With DD-RSH-CAM, we obtain for Pd in an interstitial position (Pdᵢ) in 2H-tungsten(IV) selenide (space group P6₃/mmc) (remark: this charge state isn't settled) a dNN(Pd–Se) at q = +1 of 2.33 Å.